Computed values

| Formula | Symmetry | Functional | Calculated smallest direct gap [eV] |
|---|---|---|---|
| AgBi3O6 | #10 | DD-RSH-CAM | 2.069 |
| CdPbS2 | R3m | DD-r²SCANH | 2.448 |
| K2AgTlI4 | #10 | DFT (PBEsol) | 2.586 |
| P2S3 | R-3m | HSE06+D3 | 0.797 |